{"formula": "monoclinic Al3BAs4", "sg": "Cm", "case": "fixed Ga3BAs4 cell", "xc": "r2SCAN meta-GGA", "mean distance to the nearest neighbour [Å]": 2.269, "mean distance from the Al site to its 4 nearest neighbours [Å]": 2.431}
{"formula": "RhTi4Al5", "sg": "P4/mmm", "xc": "r2SCAN meta-GGA", "volume [Å³ per atom]": 15.6}